Simulation summary

YMgAsO (P4/nmm)
functional: DFT (r2SCAN)
lowest ω_opt(Γ) (< 0 if imaginary): 41.87 1/cm

Sc2AuAl intermetallic (#123)
functional: DFT (PBEsol)
lowest ω_opt(Γ) (< 0 if imaginary): 85.91 1/cm

C8H9NSe (#2)
functional: r2SCAN+D3(BJ)
lowest ω_opt(Γ) (< 0 if imaginary): 47.29 1/cm

TiCu2Zn intermetallic (#123)
functional: DFT (r2SCAN)
lowest ω_opt(Γ) (< 0 if imaginary): 145.2 1/cm